Simulation summary

Task: estimate the DD-PBE0 on HSE06 geometries result for W on Ga's site in InGaZnO4 [P2/m] (Ga and Zn ordered in rows, charge +1, spin 1, about Cs symmetry, nucleus: Ga with 4 O at 1.88 to 1.90 Å, 3.19 Å from the atom with the most spin) (remark: the isotropic part lacks core polarization).
Answer: isotropic hf interaction constant a of ⁶⁹Ga 117 MHz and axial hyperfine coupling constant b of ⁶⁹Ga (with A∥ = a + 2b) 2.14 MHz

Q: What does r²SCAN on HSE06 geometries give for a Li-on-Ga substitution next to a Mn-on-Ga substitution (Li_Ga–Mn_Ga) in GaN (charge -2, spin 2, about Cs symmetry, nucleus: Ga with 4 N at 1.93 to 1.96 Å, 3.23 Å from the atom with the most spin, mean of 2 alike) (remark: the isotropic part lacks core polarization; in a test radical the isotropic part was over 25% off the all-electron value)?
A: The isotropic hf interaction constant a of ⁶⁹Ga is 15.0 MHz and the axial hyperfine coupling constant b of ⁶⁹Ga (with A∥ = a + 2b) is 0.71 MHz.

Task: estimate the r²SCAN on HSE06 geometries result for In on Ga's site next to S on O's site in beta-Ga2O3 [C2/m] (charge +1, spin 1/2, on the O site with 3 Ga at a mean 1.91 Å and the Ga site with 6 O at a mean 2.00 Å, about C1 symmetry, nucleus: Ga with 5 O at 1.93 to 2.08 Å and 1 S at 2.34 Å, 2.34 Å from the atom with the most spin) (remark: this charge is never the stable one; the isotropic part lacks core polarization; in a test radical the isotropic part was over 25% off the all-electron value).
Answer: isotropic hf interaction constant a of ⁶⁹Ga -32.3 MHz and axial hyperfine coupling constant b of ⁶⁹Ga (with A∥ = a + 2b) 0.50 MHz

Q: What does HSE06 give for a Pt-on-Ga substitution (Pt_Ga) in GaP (charge -2, spin 1/2, about Cs symmetry, nucleus: Ga with 4 P at 2.32 to 2.38 Å, 3.72 Å from the atom with the most spin, mean of 3 alike) (remark: the isotropic part lacks core polarization)?
A: The isotropic hf interaction constant a of ⁶⁹Ga is 117 MHz and the axial hyperfine coupling constant b of ⁶⁹Ga (with A∥ = a + 2b) is 5.37 MHz.

Task: estimate the HSE06 result for Si on Ga's site next to interstitial H in zinc-blende GaAs [F-43m] (charge +1, spin 1/2, about C3v symmetry, nucleus: Ga with 4 As at 2.44 to 2.46 Å, 5.88 Å from the atom with the most spin, mean of 3 alike) (remark: this charge is never the stable one; the isotropic part lacks core polarization).
Answer: isotropic hf interaction constant a of ⁶⁹Ga 43.2 MHz and axial hyperfine coupling constant b of ⁶⁹Ga (with A∥ = a + 2b) 3.52 MHz

Task: estimate the PBEsol on HSE06 geometries result for a Ga-on-Ti substitution next to the H interstitial (Ga_Ti–H_i) in rutile TiO2 (charge -1, spin 1/2, about C1 symmetry, nucleus: Ga with 6 O at 1.94 to 2.03 Å, part of the defect, 3.5 Å from the atom with the most spin) (remark: the isotropic part lacks core polarization).
Answer: isotropic hf interaction constant a of ⁶⁹Ga 1.17 MHz and axial hyperfine coupling constant b of ⁶⁹Ga (with A∥ = a + 2b) 0.17 MHz